Calculations on MnOF2 (space group P21/c) with r²SCAN+U yield a mean on-site interatomic force constant (IFC) for Mn of 192 N/m, a mean on-site interatomic force constant (IFC) for O of 324 N/m and a mean on-site interatomic force constant (IFC) for F of 90 N/m. Calculations on cubic MgKBO₃ (space group P2₁3, #198) with r2SCAN yield a mean on-site interatomic force constant (IFC) for K of 46 N/m, a mean on-site interatomic force constant (IFC) for Mg of 167 N/m, a mean on-site interatomic force constant (IFC) for B of 665 N/m and a mean on-site interatomic force constant (IFC) for O of 314 N/m. Calculations on cubic silica (SiO₂) (space group I4̄3m, #217) with r2SCAN yield a mean on-site interatomic force constant (IFC) for Si of 803 N/m and a mean on-site interatomic force constant (IFC) for O of 424 N/m. With r2SCAN, we obtain for baddeleyite-type titanium dioxide a mean on-site interatomic force constant (IFC) for Ti of 339 N/m and a mean on-site interatomic force constant (IFC) for O of 234 N/m. With r2SCAN, we obtain for A15 AuV₃ (space group Pm3̄n, #223) a mean on-site interatomic force constant (IFC) for V of 127 N/m and a mean on-site interatomic force constant (IFC) for Au of 192 N/m. Calculations on triclinic PdAgBaF₆ (space group P1, #1) with r2SCAN yield a mean on-site interatomic force constant (IFC) for Ag of 30 N/m, a mean on-site interatomic force constant (IFC) for Ba of 105 N/m, a mean on-site interatomic force constant (IFC) for Pd of 479 N/m and a mean on-site interatomic force constant (IFC) for F of 94 N/m. With r²SCAN+rVV10, we obtain for β-hafnium nitride iodide a mean on-site interatomic force constant (IFC) for Hf of 288 N/m, a mean on-site interatomic force constant (IFC) for N of 243 N/m and a mean on-site interatomic force constant (IFC) for I of 93 N/m. Calculations on tetragonal AlCu₂BS₄ (space group I4̄, #82) with r2SCAN yield a mean on-site interatomic force constant (IFC) for Cu of 71 N/m, a mean on-site interatomic force constant (IFC) for Al of 207 N/m, a mean on-site interatomic force constant (IFC) for B of 213 N/m and a mean on-site interatomic force constant (IFC) for S of 205 N/m. With r2SCAN, we obtain for orthorhombic BeCdO₂ (space group Pna2₁, #33) a mean on-site interatomic force constant (IFC) for Cd of 159 N/m, a mean on-site interatomic force constant (IFC) for Be of 224 N/m and a mean on-site interatomic force constant (IFC) for O of 225 N/m. Calculations on trigonal Be₂CaP₂ (space group P3̄m1, #164) with r2SCAN yield a mean on-site interatomic force constant (IFC) for Ca of 103 N/m, a mean on-site interatomic force constant (IFC) for Be of 98 N/m and a mean on-site interatomic force constant (IFC) for P of 166 N/m. With r2SCAN, we obtain for hessite (silver telluride) a mean on-site interatomic force constant (IFC) for Ag of 42 N/m and a mean on-site interatomic force constant (IFC) for Te of 75 N/m. With r2SCAN, we obtain for LaSc3(BO3)4 (space group C2/c) a mean on-site interatomic force constant (IFC) for La of 171 N/m, a mean on-site interatomic force constant (IFC) for Sc of 261 N/m, a mean on-site interatomic force constant (IFC) for B of 611 N/m and a mean on-site interatomic force constant (IFC) for O of 322 N/m. With r²SCAN+U, we obtain for tetragonal MnSr₂Si₂O₇ (space group P4̄2₁m, #113) a mean on-site interatomic force constant (IFC) for Sr of 103 N/m, a mean on-site interatomic force constant (IFC) for Mn of 196 N/m, a mean on-site interatomic force constant (IFC) for Si of 750 N/m and a mean on-site interatomic force constant (IFC) for O of 287 N/m. Calculations on Li2CeMgSe4 (space group P2/m) with r2SCAN yield a mean on-site interatomic force constant (IFC) for Li of 16 N/m, a mean on-site interatomic force constant (IFC) for Ce of 165 N/m, a mean on-site interatomic force constant (IFC) for Mg of 52 N/m and a mean on-site interatomic force constant (IFC) for Se of 79 N/m. With r2SCAN, we obtain for monoclinic Os₂La₃O₁₀ (space group C2/m, #12) a mean on-site interatomic force constant (IFC) for La of 151 N/m, a mean on-site interatomic force constant (IFC) for Os of 712 N/m and a mean on-site interatomic force constant (IFC) for O of 197 N/m. Calculations on tetragonal Sr₂OTe (space group P4/nmm, #129) with r²SCAN+rVV10 yield a mean on-site interatomic force constant (IFC) for Sr of 97 N/m, a mean on-site interatomic force constant (IFC) for O of 108 N/m and a mean on-site interatomic force constant (IFC) for Te of 61 N/m. Calculations on YPt2Sn (space group P63/mmc) with r2SCAN yield a mean on-site interatomic force constant (IFC) for Y of 115 N/m, a mean on-site interatomic force constant (IFC) for Pt of 110 N/m and a mean on-site interatomic force constant (IFC) for Sn of 146 N/m. Calculations on monoclinic yttrium niobate (YNbO₄) (space group P2/c, #13) with r2SCAN yield a mean on-site interatomic force constant (IFC) for Y of 213 N/m, a mean on-site interatomic force constant (IFC) for Nb of 560 N/m and a mean on-site interatomic force constant (IFC) for O of 220 N/m. With r2SCAN, we obtain for ThIrGa (space group P-62m) a mean on-site interatomic force constant (IFC) for Th of 134 N/m, a mean on-site interatomic force constant (IFC) for Ir of 105 N/m and a mean on-site interatomic force constant (IFC) for Ga of 98 N/m. With r2SCAN, we obtain for tetragonal BeCu₂GeSe₄ (space group I4̄2m, #121) a mean on-site interatomic force constant (IFC) for Cu of 76 N/m, a mean on-site interatomic force constant (IFC) for Be of 96 N/m, a mean on-site interatomic force constant (IFC) for Ge of 180 N/m and a mean on-site interatomic force constant (IFC) for Se of 144 N/m. Calculations on PdF2-type cobalt fluoride with r²SCAN+U yield a mean on-site interatomic force constant (IFC) for Co of 187 N/m and a mean on-site interatomic force constant (IFC) for F of 117 N/m. Calculations on β′-MoO3 (space group P21/c) with r2SCAN yield a mean on-site interatomic force constant (IFC) for Mo of 737 N/m and a mean on-site interatomic force constant (IFC) for O of 264 N/m. With r2SCAN, we obtain for tetragonal Sc₂Cu₂Ba₃O₅S₂ (space group I4/mmm, #139) a mean on-site interatomic force constant (IFC) for Ba of 105 N/m, a mean on-site interatomic force constant (IFC) for Cu of 29 N/m, a mean on-site interatomic force constant (IFC) for Sc of 275 N/m, a mean on-site interatomic force constant (IFC) for O of 146 N/m and a mean on-site interatomic force constant (IFC) for S of 86 N/m. Calculations on orthorhombic Al₂Ru₃B₂ (space group Cmmm, #65) with r2SCAN yield a mean on-site interatomic force constant (IFC) for Ru of 223 N/m, a mean on-site interatomic force constant (IFC) for Al of 167 N/m and a mean on-site interatomic force constant (IFC) for B of 182 N/m. Calculations on orthorhombic Mg₇Ba₆H₂₆ (space group Immm, #71) with r2SCAN yield a mean on-site interatomic force constant (IFC) for Ba of 82 N/m, a mean on-site interatomic force constant (IFC) for Mg of 119 N/m and a mean on-site interatomic force constant (IFC) for H of 50 N/m. With r2SCAN, we obtain for Y2HfS5 (space group Pnma) a mean on-site interatomic force constant (IFC) for Y of 116 N/m, a mean on-site interatomic force constant (IFC) for Hf of 200 N/m and a mean on-site interatomic force constant (IFC) for S of 127 N/m. With r2SCAN, we obtain for tetragonal Bi₅Co₅Nb₄ (space group I4̄, #82) a mean on-site interatomic force constant (IFC) for Nb of 197 N/m, a mean on-site interatomic force constant (IFC) for Co of 184 N/m and a mean on-site interatomic force constant (IFC) for Bi of 188 N/m. With r2SCAN, we obtain for beta-V2N (space group P-31m) a mean on-site interatomic force constant (IFC) for V of 262 N/m and a mean on-site interatomic force constant (IFC) for N of 304 N/m. Calculations on tetragonal AlGaAg₂Se₄ (space group I4̄, #82) with r²SCAN+rVV10 yield a mean on-site interatomic force constant (IFC) for Ag of 50 N/m, a mean on-site interatomic force constant (IFC) for Ga of 156 N/m, a mean on-site interatomic force constant (IFC) for Al of 170 N/m and a mean on-site interatomic force constant (IFC) for Se of 138 N/m. Calculations on orthorhombic rubidium perbromate (RbBrO₄) (space group Pnma, #62) with r2SCAN yield a mean on-site interatomic force constant (IFC) for Rb of 31 N/m, a mean on-site interatomic force constant (IFC) for Br of 1042 N/m and a mean on-site interatomic force constant (IFC) for O of 249 N/m. Calculations on hexagonal NiMn₃ (space group P6₃/mmc, #194) with r2SCAN yield a mean on-site interatomic force constant (IFC) for Mn of 126 N/m and a mean on-site interatomic force constant (IFC) for Ni of 113 N/m. With r2SCAN, we obtain for LaNiP (space group P63/mmc) a mean on-site interatomic force constant (IFC) for La of 101 N/m, a mean on-site interatomic force constant (IFC) for Ni of 88 N/m and a mean on-site interatomic force constant (IFC) for P of 127 N/m.